Simulation summary

crystal & space group & functional & remark & ΔH$_{f}$ [eV/atom] & measured \\
\hline
monoclinic ZrO$_{2}$ & - & PBE & doubtful: it includes the strain energy of another functional's geometry & -3.37 & formation enthalpy = -261.5 kcal/mol (monoclinic, 298 K) \\
CuZn2InSe4 & I-42m & PBE & - & -0.56 & - \\